r²SCAN+rVV10 run on wurtzite AlN:Si with 6.25% cation-site substitution and 2.08% of cation sites vacant for charge compensation, (0001) film, biaxial strain ε = -1%, one Al44Si3N48 quasirandom cell, no domain walls finished: clamped-ion piezoelectric constant e33 = -0.48 C/m², internal-strain part of the piezoelectric constant e33 = 1.82 C/m², clamped-ion elastic constant C33 = 502 GPa